Calculated properties

rhombohedral Cu$_3$Ni in R$\bar{3}$m, (11$\bar{2}$0) surface, t$_{film}$ = 3.7 Å | r²SCAN | mean density of states in a window of roughly ±0.2 eV centred on E$_F$: 0.479 states/eV per atom | spin polarisation near the Fermi level: -34.72 % | largest local spin magnetic moment μ$_{spin}$: 0.695 Bohr magnetons
titanium monosilicide (TiSi), (010)-oriented film, ~8 Å thick, outermost Ti replaced by Ta | r²SCAN | electron work function: 3.87 eV
Li2BaMgP2O8 in P-3, As substituting for P, 1 in 6 | GGA-PBEsol | computed widest band gap in the vicinity of the Fermi level: 4.858 eV | computed gap between the highest occupied and lowest unoccupied levels: 4.858 eV
monoclinic SnHfGe$_2$Si$_2$N$_8$ in Pm | PET-MAD-S 1.6 (machine-learned potential) | B$_0$: 178 GPa